Calculated properties

When alpha-Ti ((10-10) single crystal, transport along [-12-10], fully diffuse surface scattering (p = 0)) is calculated with PBEsol + a Boltzmann size-effect model (remark: not checked against measurements; the lattice has imaginary phonons at 295 K in one or more functionals), the line resistivity at 295 K (5 nm CD, aspect ratio 1) is 71.8 μΩ cm, the line resistivity at 295 K (10 nm CD, aspect ratio 1) is 59.8 μΩ cm and the line resistivity at 295 K (20 nm CD, aspect ratio 1) is 54.1 μΩ cm. When the gas-phase dissociation SiMe3(O2CH) → SiMe3 + O2CH is calculated with ωB97M-V//ωB97X-D3(BJ) (remark: not checked against measurements), the bond dissociation energy (BDE) at 0 K is 5.50 eV. We ran B3LYP-D4/C-PCM on the intermediate in the aqueous oxidation of the Si-Sn bond of SiH2(OH)-SnH3 (a cluster model of SiGeSn) by H2O2 (3 further explicit waters, etchant at 1 mol/L, multistep oxidation; at this point: with the bond broken and a new group on the center) and found that its Si(central)–Sn(leaving) bond length is 4.404 angstrom. We ran HSE06-D3(BJ)//r2SCAN+rVV10 with a ωB97M-V cluster correction on the etch step (*O)3Si(OH) + HCOOH(g) → (*O)2Si(OCHO)(OH) + *OH (HCOOH breaking the Si-O back bond) on OH-terminated SiO2(101) (α-cristobalite, single silanols, 4.9 OH nm⁻²) (cell area 1.63 nm²) (remark: r2SCAN+rVV10 missed its lab check on barriers) and found that its E_act (adsorbed reactants → TS) is 1.65 eV, its ΔE‡ measured from the separated reactants is 0.85 eV, its ΔE‡_rev is 0.20 eV and its effective barrier (largest energy rise from an earlier to a later state along the pathway) is 1.65 eV. When a free-standing 0.65 nm thick (110) film of ZrN (space group Fm-3m) (4 atomic layers) is calculated with r2SCAN meta-GGA (remark: not checked against measurements; magnetic here, unlike the bulk, perhaps spuriously), the excess energy with respect to bulk at 0 K is 0.650 eV/atom and the surface excess energy based on nominal area at 0 K is 2.80 J/m². We ran r2SCAN ΔSCF on r2SCAN+rVV10 geometries on a C atom (in C2H5; bonded to 3 H and C, and to W of the surface) of reacted ZnEt2 (split into C2H5Zn (on W) and C2H5 (on W)) on pristine W(110) (adsorbed at a surface density of 0.88 × 10¹⁴ per cm²) (remark: not checked against measurements; other products may be lower) and found that its C 1s XPS chemical shift from C bound to 3 H and one C in gas-phase Zn(C2H5)2, with the work function of the surface before adsorption added is -0.49 eV, its initial-state part of the C 1s shift (relative to C bonded to 3 H and C in gaseous ZnEt2, after adding the adsorbate-free surface's work function) is 2.38 eV and its final-state (screening) part of the C 1s shift (relative to C bonded to 3 H and C in gaseous ZnEt2, after adding the adsorbate-free surface's work function) is -2.87 eV. When hydroxylated α-Al2O3(0001) (15.3 bridging OH per nm²) with adsorbed SO2Cl2 (molecularly adsorbed at 0.73 per nm²) is calculated with ωB97M-V//r2SCAN+rVV10 (remark: not checked against measurements), the E_ads (negative for stable adsorption) is -0.54 eV. When the gas-phase ion-pair formation e⁻ + MoMe → Mo⁺ + CH3⁻ + e⁻ is calculated with ωB97M-V//ωB97X-D3(BJ) (remark: not checked against measurements), the thermochemical threshold E_th(0 K) is 8.93 eV. We ran ωB97M-V/C-PCM//B3LYP-D4 on the aqueous oxidation of the Si-Si bond of Si(OH)-Si across the dimer of a nine-atom cage cut from Si(100) and capped with H (a cluster model of silicon) by peracetic acid (explicit solvation by 3 extra waters, 1 molar etchant, oxidation in more than one elementary step) (remark: this method missed its lab check; in ωB97M-V/SMD it lies below a neighboring minimum, so is no barrier from that side) and found that its free energy of TS1 (Si–O formation with H transfer) relative to the isolated reactants at 25 °C is 87.6 kJ mol⁻¹. When B-substituted GaN in the layered hexagonal phase, kept flat, with B at 8.33% cation-site occupancy (lattice-matched in plane to wurtzite (0001), biaxially strained by -2%, one SQS supercell (Ga44B4N48)) is calculated with r2SCAN+rVV10, the cell volume normalised by the number of cation sites is 22.98 Å^3, the lattice constant ratio (c/a) is 1.847 and the mean of the two in-plane normal stresses (positive in tension) is -16.9 GPa. When Ag_3 cluster on 1L-MoS2 (lowest-energy flat-lying configuration) is calculated with r2SCAN+rVV10, the r_min(Ag-Ag) within the cluster is 2.62 angstrom, the shortest bond length to surface S is 2.58 angstrom, the total Bader charge of the cluster is 0.53 e, the net Hirshfeld spin moment of the cluster is 0.3 Bohr magnetons and the E_adh (vs. isolated cluster at its as-adsorbed geometry, positive if bound) is 1.65 eV. We ran r2SCAN meta-GGA on an O atom (bonded to 2 Ga and 1 Zn; 2.99 Å from the defect) at an O vacancy (charge 0; the missing O was bonded to 1 In, 2 Ga and 1 Zn; nearest metals Ga at 1.6 Å, In at 2.1 Å, Ga at 2.2 Å, Zn at 2.5 Å and Ga at 2.9 Å) in reduced-density amorphous InGaZnO4 (ρ = 4.75 g cm⁻³) (remark: such values missed their lab check; a learned potential made the glass) and found that its NQCC C_Q for ¹⁷O is 5.03 MHz and its asymmetry parameter η of the electric field gradient tensor is 0.83. When the TiN(100)-supported Co_2 cluster (bare support) (most favorable adsorption geometry found, cluster unreacted with the surface) is calculated with RPBE (remark: the same calculation in r2SCAN+rVV10 missed its lab check), the energy per atom to break the cluster up completely into isolated adatoms on the surface is 0.64 eV, the single-atom removal energy, referenced to an isolated adatom on the surface is 1.27 eV, the energy per atom above the bulk-metal reference is 1.86 eV and the cluster binding energy per atom with respect to atoms in vacuum (> 0 if bound) is 2.49 eV. We ran a collision-limit estimate on ωB97M(2)//PBE0-D3(BJ) on the gas-phase reaction WO(OiPr)4 → WO(OiPr)3 + OiPr (remark: not checked against measurements) and found that its common logarithm of an upper bound on the high-pressure-limit rate constant in s⁻¹ at 200 °C is -21.3, its common logarithm of an upper bound on the high-pressure-limit rate constant in s⁻¹ at 300 °C is -13.9 and its common logarithm of an upper bound on the high-pressure-limit rate constant in s⁻¹ at 400 °C is -8.7. We ran r2SCAN with semicore states on an In atom (bonded to 6 O at 2.05 to 2.39 Å) in amorphous In-Ga oxide (In:Ga = 1:1) (defect-free, quenched sample 2) (remark: such values missed their lab check, which had only other elements; a learned potential made the glass) and found that its ¹¹⁵In quadrupolar coupling constant C_Q is -329 MHz. When Zr-site Cr (Cr_Zr) in monoclinic ZrO2 (space group P2_1/c) (each chemical potential set to the energy per atom of the pure element) is calculated with HSE06 hybrid DFT (remark: a hybrid suits this metal reservoir poorly; not checked against measurements), the formation energy with the Fermi level at midgap is 5.25 eV, the preferred defect charge q with the electron chemical potential at mid-gap is -1 e, the defect formation energy ΔH_D,q (q = +2, E_F = E_V) is 4.91 eV, the defect formation energy ΔH_D,q (q = +1, E_F = E_V) is 5.41 eV, the defect formation energy ΔH_D,q (q = 0, E_F = E_V) is 6.35 eV and the defect formation energy ΔH_D,q (q = -1, E_F = E_V) is 7.89 eV. When one Cl2 molecule in a-SiC:H with 42 at.% H (modeled as Si40C44H60) (lowest-energy site in one cell, centered 2.67 Å from the nearest atom of the pristine glass, shortest contact Cl–H 2.07 Å) is calculated with PBE0-D3(BJ) on r2SCAN+rVV10 geometries (remark: not checked against measurements; the glass is a bond-switching model; for the intact gas, which may also react with the glass), the incorporation energy relative to the isolated gas species (negative if bound) is -0.45 eV. When gaseous OsOCl3 (name: trichlorooxoosmium) is calculated with ωB97M-V//ωB97X-D3(BJ), the weight of Os-centered 5d orbitals in the relaxed anion's excess-electron orbital is 67 %, the weight of Cl-centered 3p orbitals in the relaxed anion's excess-electron orbital is 25 %, the weight of O-centered 2p orbitals in the relaxed anion's excess-electron orbital is 6 % and the RMS radius of the excess-electron orbital in the relaxed anion is 1.6 angstrom. When Si-site Be (Be_Si) in 4H-SiC (space group P6_3mc) (lowest-energy configuration for each charge state) is calculated with DD-r2SCAN (remark: not checked against measurements), the relaxation volume (charge state -1, electron reservoir at the VBM) is 0.2 Å^3, the Ω_rel for q = -1 with E_F at the conduction-band minimum is -0.3 Å^3, the ∂E^f/∂ε_biax, (001) plane, tensile ε > 0, q = -1, E_F = VBM is 35 meV/%, the minimum ∂E_form/∂ε over orientations, uniaxial tension along [100] with lateral relaxation, charge state -1, Fermi level at E_v is 2 meV/% and the max. dE_f/dε over orientations (uniaxial stress ∥ [100], tensile ε > 0, q = -1, E_F = E_VBM) is 20 meV/%. We ran HISS on a-In-Ga-Zn-O (In:Ga:Zn = 3:1:1) containing an Cl_i defect (site optimized at q = -1 to chloride, Cl bound to In neighbors at 2.60 Å, 2.65 Å and 2.85 Å, ε_F at the CBM, Cl chemical potential from ½Cl2) (remark: a learned potential made the glass; not checked against measurements; one site in one model) and found that its charged-state formation energy (q = -1) is -1.55 eV. When Cu(110) with one Cu atom 3.7 Å below the surface replaced by O (O moves off-site on relaxation) is calculated with rev-vdW-DF2 (remark: this method missed its lab check on pure metals), the substitution energy of O for Cu (O referenced to gas-phase H2O minus H2, Cu to solid Cu) is 2.51 eV. We ran r2SCAN+rVV10 on a neutral N atom on C's site in H-covered (000-1) face of 4H-SiC (0.98 nm² supercell) (remark: this method missed its lab check) and found that its fifth-to-third atomic layer segregation energy ΔE_seg (negative when energetically favored) is 0.12 eV and its segregation energy from the fifth atomic layer to the top atomic layer, with that site's H gone to the gas as ½ H2 (negative if favourable) is -1.54 eV. We ran ωB97M-V/C-PCM//B3LYP-D4 on Si–H scission in Si native oxide by HF(aq) (cluster model: Si(OSiH3)3-H) (3 extra explicit H2O, [etchant] = 1 M, associative pathway) (remark: this method missed its lab check) and found that its G_rel of the reactant complex (RC) at 25 °C, with the infinitely separated reactants set to zero is 37.9 kJ mol⁻¹, its free energy of TS1 (Si–F formation with H transfer) relative to the isolated reactants at 25 °C is 70.6 kJ mol⁻¹, its ΔG of the adduct intermediate with respect to the separate reactants at 25 °C is 62.5 kJ mol⁻¹, its G_rel of TS2 (Si-H scission, 2 H transfers, T = 25 °C, isolated reactants as zero) is 91.8 kJ mol⁻¹ and its relative Gibbs energy of the post-reaction complex (25 °C, separated reactants as zero) is -73.5 kJ mol⁻¹. We ran binary-encounter-Bethe (BEB) theory on Hartree-Fock orbitals with an ωB97M-V threshold on gaseous GeF2(NH2) (name: amidodifluorogermanium) (remark: not checked against measurements) and found that its total EI cross section (10 eV) is 0.0229 Å², its total EI cross section (12 eV) is 0.162 Å², its total EI cross section (15 eV) is 0.507 Å², its total EI cross section (20 eV) is 1.47 Å², its total EI cross section (30 eV) is 3.64 Å² and its total EI cross section (50 eV) is 5.81 Å².